Calculations on a (V_O + 2H) defect near the interface of Si$_4$O$_5$N$_2$ with the Si(001) substrate (4.7 Å deep in a-Si$_4$O$_5$N$_2$, measured from interface 1) with HSE06 hybrid DFT (remark: one site in one model; the defect moves or rebonds away from this site; its rebonding leaves an atom further out short of a bond; its depth differs with its charge; not checked against measurements) yield a binding energy (positive if bound) relative to 2 separate atoms of interstitial H 4.3 Å into the amorphous Si4O5N2 (Fermi level at the VBM of Si) of 3.49 eV.